At the HSE06 ΔSCF on r2SCAN+rVV10 geometries level, a surface Hf atom (bonded to 6 O, and to O of the adsorbate; 1.3 Å below the adsorbate-free surface's top heavy atom) beside intact adsorbed iPrOH on pristine (1̄11) facet of m-HfO₂ (adsorbed at a surface density of 0.76 × 10¹⁴ per cm²) (remark: its lab check passed, but had no case like this; its calibration, in a metal, may not carry over; less sure for a transition metal in a compound) shows a Hf 4f7/2 core ionization energy (relative to the vacuum level of the surface with no adsorbate, calibrated using one experimental peak) of 21.61 eV.